Calculated properties

organosilicate glass (SiCOH) with CH3/Si = 2/3 (Si27C18O45H54 model), reaction Si-O + HF → Si-F + H-O of one molecule with one Si-O bond, for one 1.64 Å Si–O bond selected for low transition-state energy, attacked Si coordinated by 3 O and 1 C, leaving O by 2 Si, Si–O–Si angle 127° / r2SCAN+rVV10 (remark: this method missed its lab check on reaction energies; the glass is a bond-switching model) / reaction free energy (25 °C, 1 bar of each gas): -0.12 eV / reaction free energy (400 °C, 1 bar of each gas): 0.42 eV / reaction free energy (900 °C, 1 bar of each gas): 1.12 eV
non-crystalline SiBCN with 8 atom % H (represented by Si28B24N54C8H10), reaction Si-N + H2O → Si-OH + H-N of one molecule with one Si-N bond, one 1.86 Å Si-N bond singled out for a low TS, attacked Si center bearing 3 N and 1 C, outgoing N attached to 3 Si with its other bonds 107° and 119° from the one that breaks / r2SCAN+rVV10 (remark: this method missed its lab check on reaction energies; the glass is a bond-switching model; this glass's gap and easiest reactions may be those of defects) / reaction free energy (25 °C, 1 bar of each gas): -1.27 eV / reaction free energy (400 °C, 1 bar of each gas): -0.63 eV / reaction free energy (900 °C, 1 bar of each gas): 0.18 eV
normal-density SiO2 continuous random network generated by bond switching, reaction Si-O + H2O → Si-OH + H-O of one molecule with one Si-O bond, one site chosen for a low-lying TS, d(Si–O) = 1.63 Å, ∠Si–O–Si = 130°, 4 O on the attacked Si, 2 Si on the leaving O / r2SCAN+rVV10 (remark: this method missed its lab check on reaction energies; the glass is a bond-switching model) / reaction free energy (25 °C, 1 bar of each gas): 0.09 eV / reaction free energy (400 °C, 1 bar of each gas): 0.70 eV / reaction free energy (900 °C, 1 bar of each gas): 1.48 eV
F-doped silicon oxide (SiOF) with 7 at.% F (amorphous Si36F8O68 model), reaction Si-F + H2 → Si-H + HF of one molecule with one Si-F bond, at one Si–F bond of length 1.58 Å chosen for an energetically low product, with nearest neighbours 1 F and 3 O for the attacked atom and 1 Si for the leaving atom / r2SCAN+rVV10 (remark: this method missed its lab check on reaction energies; the glass is a bond-switching model) / Gibbs free energy of reaction at 25 °C with the byproduct released to the gas phase and each gas at 1 bar: 1.47 eV / Gibbs free energy of reaction at 400 °C with the byproduct released to the gas phase and each gas at 1 bar: 1.39 eV / Gibbs free energy of reaction at 900 °C with the byproduct released to the gas phase and each gas at 1 bar: 1.30 eV
Si40O70 model of amorphous SiOₓ with x = 1.75, reaction Si-O + HF → Si-F + H-O of one molecule with one Si-O bond, scission of a representative 1.62 Å bond, with 4 O around the attacked silicon and 2 Si subtending 135° at the leaving oxygen / r2SCAN+rVV10 (remark: this method missed its lab check on reaction energies; the glass is a bond-switching model; the attacked bond doesn't fully break) / reaction free energy (25 °C, 1 bar of each gas): 1.18 eV / reaction free energy (400 °C, 1 bar of each gas): 1.78 eV / reaction free energy (900 °C, 1 bar of each gas): 2.55 eV
amorphous Al3O3N, reaction Al-N + H2O → Al-OH + H-N of one molecule with one Al-N bond, at one 1.89 Å bond picked as typical, with the attacked Al bonded to 2 O and 2 N, and the leaving N to 4 Al at angles of 95°, 105° and 127° to the bond / r2SCAN+rVV10 (remark: this method missed its lab check on reaction energies; a learned potential made the glass; other bonds change too; the search is unsure in glasses with a metal; the molecule falls apart with no barrier; the attacked bond doesn't fully break) / reaction free energy (25 °C, 1 bar of each gas): 1.08 eV / reaction free energy (400 °C, 1 bar of each gas): 1.75 eV / reaction free energy (900 °C, 1 bar of each gas): 2.60 eV
a-SiC:H with 42 at.% H (modeled as Si40C44H60), reaction Si-Si + NH3 → Si-NH2 + H-Si of one molecule with one Si-Si bond, at a representative 2.33 Å Si–Si bond, attacked Si coordinated by 1 H, 1 C and 2 Si, leaving Si by 3 C and 1 Si at 99°, 103° and 114° to the bond / r2SCAN+rVV10 (remark: this method missed its lab check on reaction energies; the glass is a bond-switching model; other bonds change too) / reaction free energy (25 °C, 1 bar of each gas): 1.99 eV / reaction free energy (400 °C, 1 bar of each gas): 2.60 eV / reaction free energy (900 °C, 1 bar of each gas): 3.37 eV
hydrogenated amorphous silicon carbonitride (SiCN:H) with 39% H (modelled as Si36N22C28H54), reaction Si-H + CH3OH → Si-OCH3 + H2 of one molecule with one Si-H bond, at one 1.5 Å bond picked as typical, with the attacked Si bonded to 1 H, 1 N and 2 C, and the leaving H to 1 Si / r2SCAN+rVV10 (remark: this method missed its lab check on reaction energies; the glass is a bond-switching model) / Gibbs free energy of reaction at 25 °C with the byproduct released to the gas phase and each gas at 1 bar: -1.10 eV / Gibbs free energy of reaction at 400 °C with the byproduct released to the gas phase and each gas at 1 bar: -0.93 eV / Gibbs free energy of reaction at 900 °C with the byproduct released to the gas phase and each gas at 1 bar: -0.76 eV
OSG (SiCOH) with a Si-CH2-Si to Si-O-Si ratio of 1:3 (Si32C16O48H32 cell), reaction Si-O + HF → Si-F + H-O of one molecule with one Si-O bond, for one 1.63 Å Si–O bond selected for low transition-state energy, attacked Si coordinated by 3 O and 1 C, leaving O by 2 Si, Si–O–Si angle 138° / r2SCAN+rVV10 (remark: this method missed its lab check on reaction energies; the glass is a bond-switching model) / reaction free energy (25 °C, 1 bar of each gas): 0.04 eV / reaction free energy (400 °C, 1 bar of each gas): 0.60 eV / reaction free energy (900 °C, 1 bar of each gas): 1.31 eV
non-crystalline Ta3N5, reaction Ta-N + HF → Ta-F + H-N of one molecule with one Ta-N bond, one bond chosen for a low-lying TS, d(Ta–N) = 1.96 Å, ∠Ta–N–Ta = 98° and 151° from this bond, 5 N on the attacked Ta, 3 Ta on the leaving N / r2SCAN+rVV10 (remark: this method missed its lab check on reaction energies; a learned potential made the glass; other bonds change too; the search is unsure in glasses with a metal; the molecule falls apart with no barrier; the attacked bond doesn't fully break) / reaction free energy (25 °C, 1 bar of each gas): -0.39 eV / reaction free energy (400 °C, 1 bar of each gas): 0.18 eV / reaction free energy (900 °C, 1 bar of each gas): 0.92 eV
non-crystalline CaMgSi2O6, reaction Si-O + H2O → Si-OH + H-O of one molecule with one Si-O bond, one site chosen for a low-lying TS, d(Si–O) = 1.7 Å, ∠Si–O–Si = 126°, 5 O on the attacked Si, 2 Si on the leaving O / r2SCAN+rVV10 (remark: this method missed its lab check on reaction energies; a learned potential made the glass; other bonds change too; the search is unsure in glasses with a metal) / reaction free energy (25 °C, 1 bar of each gas): -0.31 eV / reaction free energy (400 °C, 1 bar of each gas): 0.33 eV / reaction free energy (900 °C, 1 bar of each gas): 1.14 eV
hydrogenated amorphous silicon carbonitride (SiCN:H) with 21% H (modelled as Si46N32C26H28), reaction Si-N + HF → Si-F + H-N of one molecule with one Si-N bond, at one 1.81 Å bond picked for a low transition state, with the attacked Si bonded to 2 N and 2 C, and the leaving N to 3 Si at angles of 95° and 130° to the bond / r2SCAN+rVV10 (remark: this method missed its lab check on reaction energies; the glass is a bond-switching model; this glass's gap and easiest reactions may be those of defects) / reaction free energy (25 °C, 1 bar of each gas): -0.69 eV / reaction free energy (400 °C, 1 bar of each gas): -0.11 eV / reaction free energy (900 °C, 1 bar of each gas): 0.65 eV
amorphous SiOCN with 11% H (modelled as Si40O40N18C10H14), reaction Si-C + NH3 → Si-NH2 + H-C of one molecule with one Si-C bond, at one 1.86 Å bond picked as typical, with the attacked Si bonded to 2 O, 1 N and 1 C, and the leaving C to 2 H and 2 Si at angles of 109°, 110° and 112° to the bond / r2SCAN+rVV10 (remark: this method missed its lab check on reaction energies; the glass is a bond-switching model) / reaction free energy (25 °C, 1 bar of each gas): 0.99 eV / reaction free energy (400 °C, 1 bar of each gas): 1.59 eV / reaction free energy (900 °C, 1 bar of each gas): 2.34 eV
organosilicate glass (SiCOH) with CH3/Si = 1 (Si22C22O33H66 model), reaction Si-CH3 + NH3 → Si-NH2 + CH4 of one molecule with one Si-CH3 bond, attack at the Si of one SiO3C1 unit, 1.84 Å bond picked for low final-state energy, leaving C attached to 3 H and 1 Si at 110°, 112° and 112° to this bond / r2SCAN+rVV10 (remark: this method missed its lab check on reaction energies; the glass is a bond-switching model) / Gibbs free energy of reaction at 25 °C with the byproduct released to the gas phase and each gas at 1 bar: -0.77 eV / Gibbs free energy of reaction at 400 °C with the byproduct released to the gas phase and each gas at 1 bar: -0.73 eV / Gibbs free energy of reaction at 900 °C with the byproduct released to the gas phase and each gas at 1 bar: -0.67 eV
amorphous GeS2, reaction S-S + HF → S-F + H-S of one molecule with one S-S bond, at one 2.02 Å bond picked for a low product and as typical, with the attacked S bonded to 1 S and 1 Ge, and the leaving S to 1 S and 1 Ge at an angle of 105° to the bond / r2SCAN+rVV10 (remark: this method missed its lab check on reaction energies; a learned potential made the glass) / reaction free energy (25 °C, 1 bar of each gas): 1.25 eV / reaction free energy (400 °C, 1 bar of each gas): 1.76 eV / reaction free energy (900 °C, 1 bar of each gas): 2.41 eV
borophosphosilicate glass with three B and two P to 14 Si (modelled as Si28B6P4O75), reaction Si-O + NH3 → Si-NH2 + H-O of one molecule with one Si-O bond, at one 1.61 Å bond picked as typical, with the attacked Si bonded to 4 O, and the leaving O to 2 Si at an angle of 139° to the bond / r2SCAN+rVV10 (remark: this method missed its lab check on reaction energies; the glass is a bond-switching model; other bonds change too) / reaction free energy (25 °C, 1 bar of each gas): 1.25 eV / reaction free energy (400 °C, 1 bar of each gas): 1.88 eV / reaction free energy (900 °C, 1 bar of each gas): 2.68 eV
organosilicate glass (SiCOH) with one methyl group to three Si (modelled as Si30C10O55H30), reaction Si-O + NH3 → Si-NH2 + H-O of one molecule with one Si-O bond, at one 1.62 Å bond picked for a low transition state, with the attacked Si bonded to 4 O, and the leaving O to 2 Si at an angle of 122° to the bond / r2SCAN+rVV10 (remark: this method missed its lab check on reaction energies; the glass is a bond-switching model) / reaction free energy (25 °C, 1 bar of each gas): 0.71 eV / reaction free energy (400 °C, 1 bar of each gas): 1.32 eV / reaction free energy (900 °C, 1 bar of each gas): 2.07 eV
non-crystalline MgSiO3, reaction Si-O + H2O → Si-OH + H-O of one molecule with one Si-O bond, scission of a representative 1.62 Å bond, with 4 O around the attacked silicon and 2 Si subtending 122° at the leaving oxygen / r2SCAN+rVV10 (remark: this method missed its lab check on reaction energies; a learned potential made the glass; other bonds change too; the search is unsure in glasses with a metal; the attacked bond doesn't fully break) / reaction free energy (25 °C, 1 bar of each gas): 1.26 eV / reaction free energy (400 °C, 1 bar of each gas): 1.92 eV / reaction free energy (900 °C, 1 bar of each gas): 2.75 eV
phosphosilicate glass with one P to eight Si (modelled as Si32P4O74), reaction P-O + NH3 → P-NH2 + H-O of one molecule with one P-O bond, at one 1.59 Å bond picked for a low transition state, with the attacked P bonded to 4 O, and the leaving O to 2 P at an angle of 132° to the bond / r2SCAN+rVV10 (remark: this method missed its lab check on reaction energies; the glass is a bond-switching model) / reaction free energy (25 °C, 1 bar of each gas): 0.47 eV / reaction free energy (400 °C, 1 bar of each gas): 1.12 eV / reaction free energy (900 °C, 1 bar of each gas): 1.94 eV
amorphous ZrO2, reaction Zr-O + HCl → Zr-Cl + H-O of one molecule with one Zr-O bond, at one 2.05 Å bond picked as typical, with the attacked Zr bonded to 7 O, and the leaving O to 3 Zr at angles of 98° and 140° to the bond / r2SCAN+rVV10 (remark: this method missed its lab check on reaction energies; a learned potential made the glass; other bonds change too; the search is unsure in glasses with a metal; the molecule falls apart with no barrier; the attacked bond doesn't fully break; includes a lasting rearrangement of the glass) / reaction free energy (25 °C, 1 bar of each gas): 1.87 eV / reaction free energy (400 °C, 1 bar of each gas): 2.49 eV / reaction free energy (900 °C, 1 bar of each gas): 3.30 eV